Within r²SCAN+rVV10, the reaction Si-O + H2O → Si-OH + H-O of one molecule with one Si-O bond in borophosphosilicate glass with three B and two P to 14 Si (modelled as Si28B6P4O75) (at one 1.62 Å bond picked for a low transition state, with the attacked Si bonded to 4 O, and the leaving O to 2 Si at an angle of 144° to the bond, with the molecule beside it, before it reacts) (remark: the glass is a bond-switching model) is found to have a Bader charge of the attacked Si of 3.27 e, a Bader charge of the leaving O of -1.63 e, a Bader charge of the molecule's O of -1.26 e and a Bader charge of the transferred H of 0.60 e.
the Cu_Si defect 1.9 Å beneath the Co/Si-terminated (110) surface of CoSi2 was studied in rev-vdW-DF2, where its height of Cu above the clean surface's top atoms equals -1.90 Å, its displacement of Cu from the lattice site equals 0.03 Å, its distance from Cu to the nearest Co equals 2.44 Å, its distance from Cu to the nearest Si equals 2.44 Å, its Bader charge of Cu equals -0.01 e and its largest displacement of a host atom equals 0.23 Å.
Si-substituted Pca2₁ ZrO2, 3.12% of cation sites (zero external stress, single Zr31SiO64 SQS cell, lowest-lying free (unconstrained) switching path found, 32-f.u. cell) was studied in LDA (remark: not checked against measurements; the path passes a structure below both polar states), where its switching barrier equals 6.5 meV per formula unit.
cyclo[CH(Si)CHCHCHCH] adsorbed on Si-terminated hexagonal MoSi2(10-11) was studied in rev-vdW-DF2, where its shortest bond from adsorbate Si to surface Si equals 2.42 Å, its shortest bond from adsorbate Si to surface Mo equals 2.55 Å, its shortest bond from adsorbate C to surface Si equals 1.96 Å, its Si-C bond length within the adsorbate equals 1.94 Å and its longest C-C bond length within the adsorbate equals 1.55 Å.